Computed values

At the r²SCAN level, Zr4CN3 [R-3m] shows an imaginary dielectric function ε_2 (interband only) at 0.5 eV of 41, an imaginary dielectric function ε_2 (interband only) at 0.75 eV of 28, an imaginary dielectric function ε_2 (interband only) at 1 eV of 7.9, an imaginary dielectric function ε_2 (interband only) at 1.25 eV of 3.5, an imaginary dielectric function ε_2 (interband only) at 1.5 eV of 1.9 and an imaginary dielectric function ε_2 (interband only) at 2 eV of 1.1.
At the r²SCAN level, Ta11W [Cmmm] shows an imaginary dielectric function ε_2 (interband only) at 3 eV of 16 and an imaginary dielectric function ε_2 (interband only) at 5 eV of 15.